Si(100)-(2×1):H (one H per dimer atom) after exchange of 6.8 H per nm² for Cl, one impact of a neutral 25 eV Ar atom, normally incident, aimed 1.95 Å from Cl at height 1.9 Å and 1.23 Å from Si at depth 2.5 Å, substrate temperature 0 K, depths relative to the highest substrate atom, negative above it by r2SCAN molecular dynamics (remark: one trajectory, not a mean) => slab KE at t = 39.2 fs 3.65 eV, slab KE at t = 45.9 fs 4.08 eV, slab KE at t = 66.5 fs 5.99 eV, slab KE at t = 118.3 fs 7.81 eV, slab KE at t = 328.3 fs 5.23 eV, slab KE at t = 487.3 fs 5.64 eV
rearranged form of amorphous Si3N4 with F and NH, one impact of a neutral 25 eV Br atom, incident along the normal, on a line that passes 1.77 Å from H 0.7 Å above the top and 1.30 Å from N at the top, slab at 0 K, depths below the host's highest atom, negative above it by r2SCAN molecular dynamics (remark: one trajectory, not a mean; a learned potential made the glass) => slab KE at t = 47.3 fs 7.28 eV, slab KE at t = 67.6 fs 12.78 eV, slab KE at t = 148 fs 8.65 eV, slab KE at t = 269.7 fs 7.58 eV, slab KE at t = 390.7 fs 5.18 eV, slab KE at t = 470.8 fs 5.66 eV
hydroxylated monoclinic HfO2(-111) with 2.3 terminal OH and 2.3 bridging OH per nm², one impact of a neutral 25 eV Ar atom, along the normal, straight-in line passing 0.89 Å from O (z = −1.8 Å) and 1.97 Å from O (z = −1.3 Å), z from the top, slab at 0 K, depth convention positive below the host's highest atom by r2SCAN molecular dynamics (remark: the total energy wasn't well conserved; one trajectory, not a mean) => slab KE at t = 1.2 fs 0.00 eV, slab KE at t = 7.1 fs 0.00 eV, slab KE at t = 13 fs 0.00 eV, slab KE at t = 18.9 fs 0.04 eV, slab KE at t = 26.3 fs 1.68 eV, slab KE at t = 33.4 fs 7.33 eV
amorphous SiO2 bearing OH, in a rearranged configuration, one impact of a neutral 25 eV Ar atom, incidence ⊥ surface, O 1.06 Å off the incident axis at depth 2.2 Å, Si 1.50 Å off it at depth 2.4 Å, slab T = 0 K, depth from the top host atom (+ below, − above) by r2SCAN molecular dynamics (remark: the total energy wasn't well conserved; one trajectory, not a mean; a learned potential made the glass) => slab KE at t = 36 fs 6.88 eV, slab KE at t = 46.5 fs 4.23 eV, slab KE at t = 87 fs 10.51 eV, slab KE at t = 147 fs 8.94 eV, slab KE at t = 180 fs 9.98 eV, slab KE at t = 229.5 fs 9.53 eV
monolayer of WSe2, one impact of a neutral 25 eV Ar atom, incident along the normal, on a line that passes 0.51 Å from Se at the top and 1.48 Å from W 1.7 Å below the top, slab at 0 K, depths below the host's highest atom, negative above it by r2SCAN molecular dynamics (remark: one trajectory, not a mean) => slab KE at t = 42.4 fs 8.04 eV, slab KE at t = 54.7 fs 7.52 eV, slab KE at t = 66.8 fs 11.07 eV, slab KE at t = 78.3 fs 11.38 eV, slab KE at t = 89.5 fs 10.01 eV, slab KE at t = 100.7 fs 8.13 eV
TiN(100) surface without adsorbates, one impact of a neutral 50 eV Ar atom, incident at 75° from the normal, on a line that passes 1.63 Å from N at the top and 1.45 Å from Ti 0.2 Å below the top, slab at 0 K, depths below the host's highest atom, negative above it by r2SCAN molecular dynamics (remark: one trajectory, not a mean) => slab KE at t = 152 fs 1.61 eV, slab KE at t = 193.5 fs 1.23 eV
single-layer WS2, one impact of a neutral 5 eV H atom, normally incident, impact parameters 0.49 Å (S, at the top) and 1.42 Å (W, 1.6 Å below the top), 0 K, depth zero at the highest host atom, positive inward, negative outward by r2SCAN molecular dynamics (remark: one trajectory, not a mean) => slab KE at t = 0.3 fs 0.00 eV, slab KE at t = 2.3 fs 0.00 eV, slab KE at t = 4.3 fs 0.00 eV, slab KE at t = 6.4 fs 0.00 eV, slab KE at t = 7.8 fs 0.10 eV, slab KE at t = 9.2 fs 0.30 eV
amorphous Al2O3 bearing F, in a rearranged configuration, one impact of a neutral 15 eV Ar atom, impinging along the normal 0.1 Å from the top atom (F), path 0.07 Å from F raised 1.3 Å above the top and 0.98 Å from Al at the top, 0 K substrate, depth positive below the host's top atom, negative above by r2SCAN molecular dynamics (remark: the total energy wasn't well conserved; one trajectory, not a mean; a learned potential made the glass) => slab KE at t = 105.2 fs 5.43 eV, slab KE at t = 147.1 fs 6.58 eV, slab KE at t = 188.8 fs 5.25 eV, slab KE at t = 229.9 fs 5.18 eV, slab KE at t = 313.9 fs 4.93 eV, slab KE at t = 355.9 fs 4.42 eV
MgO(100) surface without adsorbates, one impact of a neutral 35 eV Ar atom, incident along the normal, aimed at a point 0.1 Å from the highest Mg atom, on a line that passes 0.10 Å from Mg at the top and 0.09 Å from O 2.1 Å below the top, slab at 0 K, depths below the host's highest atom, negative above it by r2SCAN molecular dynamics (remark: the total energy wasn't well conserved; one trajectory, not a mean) => slab KE at t = 1 fs 0.00 eV, slab KE at t = 6 fs 0.00 eV, slab KE at t = 11 fs 0.00 eV, slab KE at t = 16 fs 0.01 eV, slab KE at t = 21.3 fs 1.28 eV, slab KE at t = 23.7 fs 7.51 eV
clean W(110) dosed with 7.1 Cl atoms per nm², one impact of a neutral 25 eV Ar atom, incident along the normal, aimed at a point 0.1 Å from the highest atom, which is Cl, on a line that passes 0.08 Å from Cl 1.9 Å above the top and 1.30 Å from W 0.1 Å below the top, slab at 0 K, depths below the host's highest atom, negative above it by r2SCAN molecular dynamics (remark: one trajectory, not a mean) => slab KE at t = 1.2 fs 0.00 eV, slab KE at t = 7.1 fs 0.00 eV, slab KE at t = 13.1 fs 0.02 eV, slab KE at t = 19.4 fs 0.81 eV, slab KE at t = 24.2 fs 5.10 eV, slab KE at t = 36 fs 10.92 eV